amorphous phase of InGaZnO4 (3 K/ps quench), O atom (neighbours Zn at 1.96 Å (which has 4 O), In at 2.04 Å (6 O), In at 2.09 Å (6 O); 2.54 Å from the defect) at interstitial H (charge -1; as H on metal; nearest metals Ga at 1.7 Å, Zn at 1.8 Å, Ga at 2.5 Å, In at 2.9 Å and In at 3.2 Å) by HSE06 ΔSCF on r2SCAN geometries (remark: not checked against measurements; a learned potential made the glass; usually not the lowest form at this charge; without the cell's charged background, about 0.2 eV higher per unit of positive charge) => O 1s XPS binding energy shift vs. the mean over O atoms in the defect-free film -1.16 eV
alpha-quartz SiO2, nearest-neighbor B_{Si}–v_{O} pair, charge +1, atom: O with 1 B at 1.35 Å and 1 Si at 1.60 Å, 1.4 Å from the defect by PBEsol ΔSCF on r2SCAN geometries (remark: such values missed their lab check; an unsure alignment) => O 1s BE shift vs. pristine crystal 0.70 eV
amorphous indium gallium oxide with an atomic In:Ga ratio of 3:1, O atom (of a hydroxyl; neighbours Ga at 2.03 Å (which has 6 O), In at 2.29 Å (6 O), In at 2.32 Å (4 O); H at 0.966 Å; 0.97 Å from the defect) at interstitial H (charge -1; as a hydroxyl; nearest metals In at 2.6 Å, Ga at 2.6 Å, In at 2.8 Å, In at 2.8 Å and In at 3.1 Å) by r2SCAN ΔSCF (remark: a learned potential made the glass; it may ionize in a larger cell; metals trap two of the electrons, and in HSE06 such forms are almost never as stable as charge +1; includes a lasting rearrangement of the glass; without the cell's charged background, about 0.2 eV higher per unit of positive charge) => O 1s XPS binding energy shift vs. the mean over O atoms in the defect-free film 1.19 eV
a-Al2O3-coated a-Si3N4, O atom (bonded to 2 Si at 1.70 to 1.78 Å and 1 Al at 1.98 Å; 0.7 Å into the amorphous Si3N4 from the interface) in a stack by r2SCAN ΔSCF on HSE06 geometries (remark: atoms' shifts narrowly missed their lab check; one small model of the interface; the band offset between the layers probably has the wrong sign) => O 1s binding energy shift relative to the average inside the amorphous Al2O3 1.54 eV
a-InGaZnO (In:Ga:Zn = 1:1:2), hydroxyl's O at interstitial H (charge -1; with two electrons trapped on metals) by HSE06 ΔSCF on r2SCAN geometries (remark: a learned potential made the glass; without the cell's charged background, about 0.2 eV higher per unit of positive charge; some sites may ionize in a larger cell; some sites aren't minima in HSE06; most sites include a lasting rearrangement of the glass; most sites are probably less stable than at charge +1) => mean shift in O 1s core-electron binding energy (ΔCEBE) across 21 sites, measured from the oxygen average in the defect-free film 1.13 eV, O 1s core-level binding energy shift relative to the O average in the defect-free film (minimum over 21 sites) 0.32 eV, O 1s binding energy minus its mean over O atoms in the defect-free film, highest of 21 sites 1.92 eV, O 1s ⟨ΔEb⟩ over the 4 sites with bonds to 1 In, 1 Ga and 1 Zn (zero at the mean O binding energy of the film without defects) 1.15 eV, average O 1s BE shift for the 9 sites with 1 In and 2 Zn nearest neighbors (vs. the O mean in the defect-free film) 1.03 eV
a-InGaZnO (In:Ga:Zn = 2:1:3), O atom (of those within 4 Å) whose 1s level changes most at an O vacancy holding one H (charge +1) by r2SCAN ΔSCF (remark: not checked against measurements; a learned potential made the glass; without the cell's charged background, about 0.2 eV higher per unit of positive charge) => mean shift in O 1s core-electron binding energy (ΔCEBE) across 6 sites, measured from the oxygen average in the defect-free film -0.03 eV, O 1s core-level binding energy shift relative to the O average in the defect-free film (minimum over 6 sites) -0.55 eV, O 1s binding energy minus its mean over O atoms in the defect-free film, highest of 6 sites 0.72 eV
a-InGaZnO (In:Ga:Zn = 1:3:6), O atom (neighbours Zn at 1.85 Å (which has 3 O), Zn at 1.90 Å (4 O), Zn at 1.94 Å (4 O); 2.81 Å from the defect) at an O vacancy (charge 0; the missing O was bonded to 1 In, 1 Ga and 1 Zn; nearest metals Ga at 1.7 Å, In at 1.8 Å, Zn at 2.5 Å, Zn at 3.3 Å and Zn at 3.5 Å) by LAK ΔSCF on r2SCAN geometries (remark: not checked against measurements; a learned potential made the glass) => O 1s XPS binding energy shift vs. the mean over O atoms in the defect-free film -0.30 eV
amorphous HfO2 between TiN(001) electrodes, O atom (bonded to 4 Hf at 2.16 to 2.37 Å; 4.4 Å into the amorphous HfO2 from the electrode's outer plane) in a stack by r2SCAN ΔSCF (remark: atoms' shifts narrowly missed their lab check; one small model of the interface; the stack has a lower, rebuilt form; the shift's zero is unsure by a few tenths of an eV) => ΔEB(O 1s) relative to the a-HfO2 average taken 3–5.5 Å from the metal electrode 0.40 eV
SiO2/4H-SiC(1-100), O atom (bonded to 1 H at 0.98 Å and 1 Si at 1.61 Å with an angle of 109°; bonded to the added H; 1.3 Å into the amorphous SiO2 from the interface) at interstitial H (charge -1; 0.6 Å into the amorphous SiO2 from the interface) in a stack by PBEsol ΔSCF on HSE06 geometries (remark: atoms' shifts narrowly missed their lab check; one small model of the interface; the H stays a proton, with its electrons on the stack's own atoms) => O 1s BE shift vs. the same atom without the defect -1.17 eV, initial-state component of the O 1s CLS vs. the same atom in the defect-free cell -1.76 eV, O 1s ΔBE, final-state part (with defect minus without, same atom) 0.59 eV
a-InGaZnO (In:Ga:Zn = 1:1:4), O atom (neighbours Zn at 1.93 Å (which has 4 O), Zn at 1.97 Å (4 O), In at 2.04 Å (5 O); 2.77 Å from the defect) at interstitial H (charge -1; as H on metal; nearest metals Zn at 1.6 Å, Zn at 2.0 Å, Zn at 2.5 Å, Zn at 2.7 Å and Zn at 3.1 Å) by r2SCAN ΔSCF (remark: not checked against measurements; a learned potential made the glass; usually not the lowest form at this charge; without the cell's charged background, about 0.2 eV higher per unit of positive charge) => O 1s XPS binding energy shift vs. the mean over O atoms in the defect-free film -0.78 eV
amorphous Al2O3 between W(110) electrodes, O atom (bonded to 1 Al at 1.83 Å and 2 W at 2.02 to 2.08 Å; 1.5 Å into the amorphous Al2O3 from the electrode's outer plane) in a stack by LAK ΔSCF on r2SCAN geometries (remark: atoms' shifts narrowly missed their lab check; one small model of the interface; the stack has a lower, rebuilt form; the shift's zero is unsure by a few tenths of an eV) => ΔEB(O 1s) relative to the a-Al2O3 average taken 3–5.5 Å from the metal electrode -1.46 eV
SiO2 on Si(111), O atom (bonded to 2 Si at 1.59 to 1.60 Å with an angle of 167°; 3.0 Å from the defect's centre; 5.9 Å into the amorphous SiO2 from the interface) at interstitial H (charge +1; 5.1 Å into the amorphous SiO2 from the interface) in a stack by r2SCAN ΔSCF on HSE06 geometries (remark: atoms' shifts narrowly missed their lab check; one small model of the interface) => O 1s binding energy shift relative to the average inside the defect-free amorphous SiO2 0.82 eV
a-InGaZnO (In:Ga:Zn = 3:1:1), O atom (neighbours In at 2.12 Å (which has 6 O), In at 2.14 Å (6 O), In at 2.18 Å (5 O), In at 2.28 Å (4 O); 3.66 Å from the defect) at an O vacancy (charge 0; the missing O was bonded to 3 In; nearest metals In at 1.7 Å, In at 2.0 Å, In at 2.6 Å, Zn at 3.3 Å and In at 3.6 Å) by r2SCAN ΔSCF (remark: not checked against measurements; a learned potential made the glass) => O 1s XPS binding energy shift vs. the mean over O atoms in the defect-free film -0.42 eV
alpha-Al2O3, nearest-neighbor Hf_{Al}–H_{i} pair, charge 0, atom: O with 3 Al at 1.85 to 1.94 Å and 1 Hf at 2.01 Å, 2.0 Å from the defect by HSE06 ΔSCF on r2SCAN geometries (remark: such values missed their lab check) => O 1s BE shift vs. pristine crystal 0.05 eV
a-InGaZnO (In:Ga:Zn = 1:3:2), O atom (neighbours Ga at 1.82 Å (which has 4 O), Ga at 1.83 Å (4 O), Zn at 1.97 Å (4 O)), defect-free, quenched sample 5 by LAK ΔSCF on r2SCAN geometries (remark: not checked against measurements; a learned potential made the glass) => O 1s XPS binding energy shift vs. the mean over O atoms in the defect-free film 0.36 eV
orthorhombic-phase Hf0.5Zr0.5O2 with TiN(111) top and bottom electrodes and 5.6 O atoms added per nm², O atom (bonded to 1 Al at 2.14 Å, 2 Ti at 2.19 to 2.42 Å and 2 Hf at 2.20 to 2.32 Å; bonded to the added Al; 1.4 Å outside the electrode's outer plane that the polarization points towards) at Al on Ti's site (in the electrode's outer plane that the polarization points towards) in a stack by r2SCAN ΔSCF (remark: atoms' shifts narrowly missed their lab check; one small model of the interface; the oxide has a head-to-head domain wall) => O 1s BE shift vs. the same atom without the defect 0.06 eV
a-Al2O3-coated a-InGaZn4O7, O atom (bonded to 1 H at 0.98 Å and 2 Al at 1.82 to 1.91 Å; bonded to the added H; 1.8 Å into the amorphous Al2O3 from the interface) at an O vacancy with added 2 H (charge +4; 1.6 Å into the amorphous Al2O3 from the interface) in a stack by r2SCAN ΔSCF on HSE06 geometries (remark: atoms' shifts narrowly missed their lab check; one small model of the interface; includes a wider rearrangement of the stack; atoms move off their sites; the passivant doesn't stay bonded at the defect) => O 1s BE shift vs. the same atom without the defect 4.27 eV
Al-doped HfO2/SiO2/Si(001), O atom (bonded to 2 Si at 1.64 to 1.65 Å with an angle of 144°; 1.6 Å from the defect's centre; at the Si/SiO2 interface at the channel's lower face) at a Si dangling bond (backed by two Si and one O) (charge 0; spin moment 1 μB; 0.5 Å into the Si from the Si/SiO2 interface at the channel's lower face) in a stack by r2SCAN ΔSCF on HSE06 geometries (remark: atoms' shifts narrowly missed their lab check; one small model of the interface; the mean of any spin-split line) => O 1s BE shift vs. the same atom without the defect -0.09 eV
a-InGaZnO (In:Ga:Zn = 1:2:1), O atom (of a hydroxyl; neighbours Zn at 2.06 Å (which has 4 O), In at 2.21 Å (5 O), In at 2.37 Å (5 O); H at 0.990 Å; 0.99 Å from the defect) at interstitial H (charge -1; as a hydroxyl; nearest metals Zn at 2.3 Å, Zn at 2.4 Å, Ga at 2.5 Å, In at 2.7 Å and In at 3.0 Å) by HSE06 ΔSCF on r2SCAN geometries (remark: a learned potential made the glass; metals trap two of the electrons, and in HSE06 such forms are almost never as stable as charge +1; without the cell's charged background, about 0.2 eV higher per unit of positive charge) => O 1s XPS binding energy shift vs. the mean over O atoms in the defect-free film 0.59 eV
amorphous In-Ga-Zn oxide (In:Ga:Zn = 2:1:2), O atom (neighbours Ga at 1.82 Å (which has 4 O), Ga at 1.85 Å (5 O), Zn at 2.10 Å (5 O); 3.34 Å from the defect) at an O vacancy holding one H (charge +1; as H on metal; the missing O was bonded to 2 In and 2 Zn; nearest metals In at 2.1 Å, In at 2.3 Å, Zn at 2.5 Å, Zn at 3.1 Å and In at 3.7 Å) by r2SCAN ΔSCF (remark: not checked against measurements; a learned potential made the glass; without the cell's charged background, about 0.2 eV higher per unit of positive charge) => O 1s XPS binding energy shift vs. the mean over O atoms in the defect-free film -0.17 eV
amorphous InGaZnO4 with an amorphous SiO2 overlayer (model #2), O atom (bonded to 1 Zn at 1.89 Å, 1 Mg at 1.98 Å and 1 In at 2.05 Å; bonded to the added Mg; 2.1 Å into the amorphous InGaZnO4 from the interface) at Mg on Ga's site with added H (charge 0; 4.3 Å into the amorphous InGaZnO4 from the interface) in a stack by PBEsol ΔSCF on HSE06 geometries (remark: atoms' shifts narrowly missed their lab check; one small model of the interface) => O 1s BE shift vs. the same atom without the defect -0.78 eV, initial-state component of the O 1s CLS vs. the same atom in the defect-free cell -0.79 eV, O 1s ΔBE, final-state part (with defect minus without, same atom) 0.01 eV
a-InGaZnO (In:Ga:Zn = 4:2:3), O atom (of a hydroxyl; neighbours In at 2.08 Å (which has 6 O), In at 2.20 Å (5 O); H at 0.971 Å; 0.97 Å from the defect) at interstitial H (charge +1; as a hydroxyl; nearest metals Ga at 2.4 Å, Zn at 2.5 Å, In at 2.5 Å, Zn at 2.7 Å and In at 2.7 Å) by LAK ΔSCF on r2SCAN geometries (remark: a learned potential made the glass; without the cell's charged background, about 0.2 eV higher per unit of positive charge) => O 1s XPS binding energy shift vs. the mean over O atoms in the defect-free film 1.65 eV
a-InGaZnO (In:Ga:Zn = 2:2:1), O atom (of a hydroxyl; neighbours Ga at 1.93 Å (which has 4 O), Zn at 2.05 Å (4 O), In at 2.24 Å (6 O); H at 0.980 Å; 0.98 Å from the defect) at interstitial H (charge +1; as a hydroxyl; nearest metals Ga at 2.4 Å, Zn at 2.6 Å, In at 2.7 Å, Ga at 2.8 Å and In at 2.9 Å) by HSE06 ΔSCF on r2SCAN geometries (remark: a learned potential made the glass; without the cell's charged background, about 0.2 eV higher per unit of positive charge) => O 1s XPS binding energy shift vs. the mean over O atoms in the defect-free film 2.00 eV
bixbyite In2O3 [Ia-3], Nb_{In} defect, charge +2, on the In site with 6 O at 2.13 to 2.23 Å, atom: O with 1 Nb at 1.96 Å and 3 In at 2.27 to 2.37 Å, 2.0 Å from the defect by HSE06 ΔSCF on r2SCAN geometries (remark: such values missed their lab check) => O 1s BE shift vs. pristine crystal 1.25 eV
a-InGaZnO (In:Ga:Zn = 3:2:1), O atom (neighbours Ga at 1.89 Å (which has 4 O), In at 2.10 Å (5 O), In at 2.13 Å (4 O); 2.52 Å from the defect) at interstitial H (charge -1; as H on metal; nearest metals Zn at 1.8 Å, In at 1.9 Å, Ga at 2.9 Å, Zn at 3.1 Å and In at 3.1 Å) by HSE06 ΔSCF on r2SCAN geometries (remark: not checked against measurements; a learned potential made the glass; usually not the lowest form at this charge; without the cell's charged background, about 0.2 eV higher per unit of positive charge) => O 1s XPS binding energy shift vs. the mean over O atoms in the defect-free film -0.26 eV
a-HfO2-coated a-In3GaZn2O8, O atom (bonded to 1 Ga at 1.84 Å and 2 In at 2.12 to 2.21 Å; 5.7 Å into the amorphous In3GaZn2O8 from the interface) in a stack by PBEsol ΔSCF on HSE06 geometries (remark: atoms' shifts narrowly missed their lab check; one small model of the interface) => O 1s binding energy shift relative to the average inside the amorphous In3GaZn2O8 0.05 eV, initial-state component of the oxygen 1s chemical shift from the mean peak position inside the amorphous In3GaZn2O8 0.09 eV, final-state screening component of the O 1s XPS shift from the mean line in the bulk-like region of the amorphous In3GaZn2O8 -0.04 eV
a-InGaZnO (In:Ga:Zn = 1:4:1), O atom (neighbours Ga at 1.89 Å (which has 4 O), Ga at 1.90 Å (5 O), In at 2.18 Å (6 O)), defect-free, quenched sample 1 by HSE06 ΔSCF on r2SCAN geometries (remark: not checked against measurements; a learned potential made the glass) => O 1s XPS binding energy shift vs. the mean over O atoms in the defect-free film 0.05 eV
monoclinic HfO2 [P21/c], interstitial C, charge +2, atom: O with 1 C at 1.32 Å and 3 Hf at 2.25 to 2.49 Å, 1.3 Å from the defect by r2SCAN ΔSCF (remark: such values missed their lab check) => O 1s XPS chemical shift vs. the equivalent site in the defect-free crystal 3.59 eV, O 1s core-level binding energy shift relative to the average over O sites in the perfect crystal 3.34 eV, O 1s initial-state CLS vs. the equivalent site in defect-free bulk 3.22 eV, final-state term of the O 1s CLS (referenced to the equivalent site in the defect-free bulk) 0.37 eV
Si2N2O [Cmc21], O on N's site next to a vacancy of Si, charge +1, atom: O with 2 Si at 1.63 to 1.65 Å, part of the defect by HSE06 ΔSCF on r2SCAN geometries (remark: such values missed their lab check) => O 1s BE shift vs. pristine crystal 0.86 eV
clean (100) surface of silicon with p(2×2) ordering of buckled dimers, O atom (bonded to C) of intact adsorbed CO, coverage 0.85 per nm² by HSE06 ΔSCF on r2SCAN+rVV10 geometries (remark: not checked against measurements; less sure, as electrons probably drifted into a level that the hole pulls down) => O 1s binding energy shift relative to O bonded to C in gas-phase CO -3.85 eV
amorphous Al2O3 on amorphous SiO2, O atom (bonded to 1 H at 0.98 Å and 2 Al at 1.80 to 1.81 Å; bonded to the added H; 0.5 Å into the amorphous SiO2 from the interface) at interstitial H (charge +1; 1.5 Å into the amorphous SiO2 from the interface) in a stack by r2SCAN ΔSCF on HSE06 geometries (remark: atoms' shifts narrowly missed their lab check; one small model of the interface; includes a wider rearrangement of the stack) => O 1s BE shift vs. the same atom without the defect 1.86 eV
monoclinic HfO2(001)/amorphous SiO2 stack, O atom (bonded to 3 Hf at 2.04 to 2.14 Å; 1.8 Å into the monoclinic HfO2 from the interface) in a stack by PBEsol ΔSCF on HSE06 geometries (remark: atoms' shifts narrowly missed their lab check; one small model of the interface) => ΔEB(O 1s) relative to the average inside monoclinic HfO2 -0.09 eV, initial-state part of the O 1s shift (relative to the mean line inside the monoclinic HfO2) -0.18 eV, final-state (screening) part of the O 1s shift (relative to the mean line inside the monoclinic HfO2) 0.09 eV